InMnF3 (space group C2/m), (100) surface, 10.8 Å film by r2SCAN (remark: not the ground state) → ionization potential (IP) 4.72 eV
LaRhP (space group I4_1md), (110) face, 5.8 Å thick by HSE06 → electronic DOS in a window of about ±0.2 eV centered on the Fermi energy 0.436 states/eV per atom